crystal & system & theory & remark & result \\
\hline
HfBr$_{4}$ on a (2×1)-O overlayer at threefold hollows on W(110), θ_O = 1/2 ML & molecular adsorbate, areal density 0.88 nm⁻² & r2SCAN+rVV10 & partly dissociated, with a bond stretched by over 18% & deformation energy of the surface 0.79 eV; deformation energy of the adsorbate 2.82 eV; interaction energy of the deformed adsorbate and surface -6.35 eV; nonlocal dispersion term of the adsorption energy -0.97 eV; zero-point energy change on adsorption 0.02 eV; highest harmonic wavenumber of the adsorbate 251 cm-1 \\
NH adsorbed on a free monolayer of MoS2 & coverage 0.72 per nm², intact & r2SCAN+rVV10 & - & deformation energy of the surface 0.05 eV; deformation energy of the adsorbate 0.01 eV; interaction energy of the deformed adsorbate and surface -1.84 eV; nonlocal dispersion term of the adsorption energy -0.11 eV; zero-point energy change on adsorption 0.17 eV; highest harmonic wavenumber of the adsorbate 3442 cm-1 \\
Hf(NMe2)4 adsorbed on θ-TaN(0001), with a full layer of NH in the places of the next N & molecular adsorbate, areal density 1.12 nm⁻² & r2SCAN+rVV10 & an idealized termination & deformation energy of the surface 0.02 eV; deformation energy of the adsorbate 0.13 eV; interaction energy of the deformed adsorbate and surface -1.03 eV; nonlocal dispersion term of the adsorption energy -0.84 eV \\
SiH$_{2}$I$_{2}$ on an unsupported h-BN monolayer & molecular adsorbate, areal density 0.74 nm⁻² & r2SCAN+rVV10 & - & deformation energy of the surface 0.00 eV; deformation energy of the adsorbate 0.00 eV; interaction energy of the deformed adsorbate and surface -0.39 eV; nonlocal dispersion term of the adsorption energy -0.27 eV; zero-point energy change on adsorption 0.01 eV; highest harmonic wavenumber of the adsorbate 2261 cm-1 \\
AlMe3 adsorbed on bare CoSi2(111), ending in a Si-Co-Si trilayer & molecular adsorbate, areal density 0.91 nm⁻² & r2SCAN+rVV10 & at best metastable, as a reacted form is lower in r2SCAN+rVV10 & deformation energy of the surface 0.69 eV; deformation energy of the adsorbate 1.83 eV; interaction energy of the deformed adsorbate and surface -3.34 eV; nonlocal dispersion term of the adsorption energy -0.43 eV \\
Si$_{2}$H$_{6}$ adsorbate on a fluorinated α-Al$_{2}$O$_{3}$(0001) slab, 15.3 bridging F atoms/nm² & molecular adsorbate, areal density 0.73 nm⁻² & r2SCAN+rVV10 & - & deformation energy of the surface 0.00 eV; deformation energy of the adsorbate 0.03 eV; interaction energy of the deformed adsorbate and surface -0.24 eV; nonlocal dispersion term of the adsorption energy -0.19 eV \\
Zr(NEtMe)4 adsorbed on amorphous SiO2 with 4.1 Si-CH3 per nm² & coverage 0.69 per nm², intact & r2SCAN+rVV10 & one small patch, and a learned potential made the glass & deformation energy of the surface 0.02 eV; deformation energy of the adsorbate 0.12 eV; interaction energy of the deformed adsorbate and surface -0.99 eV; nonlocal dispersion term of the adsorption energy -0.74 eV \\
dicobalt hexacarbonyl tert-butylacetylene adsorbed on Si(100)-(2×1), with one OH and one H on each dimer, and every OH on the same side of the row & molecular adsorbate, areal density 0.42 nm⁻² & r2SCAN+rVV10 & - & deformation energy of the surface 0.06 eV; deformation energy of the adsorbate 0.01 eV; interaction energy of the deformed adsorbate and surface -0.84 eV; nonlocal dispersion term of the adsorption energy -0.53 eV \\